DFT results

Q: What does PBEsol+DMFT give for a (110) slab of CoGaMnNb (space group F-43m, #216) (film thickness 6.2 Å)?
A: The largest paramagnetic-state d-shell local moment at long times is 3.002 μB and the largest unscreened (instantaneous) d-shell local moment is 3.288 μB.

Q: What does PBEsol+DMFT give for a (110) slab of MgNNi (space group P4/mmm, #123) (film thickness 8.8 Å)?
A: The largest paramagnetic-state d-shell local moment at long times is 0.240 μB, the largest unscreened (instantaneous) d-shell local moment is 1.058 μB and the quasiparticle mass renormalization is 1.666.

Task: estimate the PBEsol+DMFT result for a neutral chromium-on-rhodium antisite in CrIr2Rh (space group I-4m2, #119) (32 atoms per supercell).
Answer: largest paramagnetic-state d-shell local moment at long times 1.276 μB and largest unscreened (instantaneous) d-shell local moment 2.392 μB

Task: estimate the PBEsol+DMFT result for LiNi2Si (space group Fm-3m, #225).
Answer: largest paramagnetic-state d-shell local moment at long times 0.078 μB, largest unscreened (instantaneous) d-shell local moment 0.955 μB and quasiparticle mass renormalization 1.275

Q: What does PBEsol+DMFT give for Co4CrFe3Mn3Si5 (space group R3m, #160)?
A: The largest paramagnetic-state d-shell local moment at long times is 2.888 μB and the largest unscreened (instantaneous) d-shell local moment is 3.184 μB.

Q: What does PBEsol+DMFT give for the (001) surface of Co2PdNi2 (space group I4/mmm) (8.8 Å film)?
A: The largest paramagnetic-state d-shell local moment at long times is 1.375 μB, the largest unscreened (instantaneous) d-shell local moment is 1.777 μB and the quasiparticle mass renormalization is 4.248.

Q: What does PBEsol+DMFT give for PdAgO2 (space group P2/m)?
A: The largest paramagnetic-state d-shell local moment at long times is 0.045 μB and the largest unscreened (instantaneous) d-shell local moment is 1.127 μB.

Q: What does PBEsol+DMFT give for N substituting for S in TiS (space group P-6m2) (1 in 18)?
A: The largest paramagnetic-state d-shell local moment at long times is 0.100 μB and the largest unscreened (instantaneous) d-shell local moment is 1.590 μB.

Task: estimate the PBEsol+DMFT result for an indium-for-germanium substitution in L21 Co2GeMn (on 1 of 8 sublattice sites).
Answer: largest paramagnetic-state d-shell local moment at long times 3.443 μB and largest unscreened (instantaneous) d-shell local moment 3.615 μB

Task: estimate the PBEsol+DMFT result for Fe substituting for Bi in Ta3Bi2S6 (space group P63/mcm) (1 in 8).
Answer: largest paramagnetic-state d-shell local moment at long times 2.771 μB and largest unscreened (instantaneous) d-shell local moment 2.889 μB

Task: estimate the PBEsol+DMFT result for a 2D sheet of ordered W0.5Mo0.5S2 (space group Cm, #8) (1 layer thick).
Answer: largest paramagnetic-state d-shell local moment at long times 0.000 μB and largest unscreened (instantaneous) d-shell local moment 1.720 μB

Task: estimate the PBEsol+DMFT result for a cadmium-for-copper substitution in infinite-layer CaCuO2 (dopant: Cd, 25%).
Answer: largest paramagnetic-state d-shell local moment at long times 0.339 μB and largest unscreened (instantaneous) d-shell local moment 0.893 μB